AlGa3InP5 (space group Cm, No. 8)
functional: HSE06
remark: doubtful: it includes the strain energy of another functional's geometry
alloy formation enthalpy from the Imm2 parent compounds Ga4AlP5 and In4AlP5: 11.13 meV/atom